Computed values

| Formula | Space group | System | Functional | Result |
|---|---|---|---|---|
| cubic titanium(IV) oxide (TiO2) | No. 227 | Ga replacing Ti (Ga_Ti), 1 in 8 | r2SCAN | a 8.364 Å; average distance from the dopant site to its 4 nearest neighbors 1.825 Å; atomic volume change ΔΩ/Ω_0 0.142 % |
| tetragonal Sr2ZrTiO6 | No. 87 | - | LDA | enthalpy of formation -3.65 eV/atom |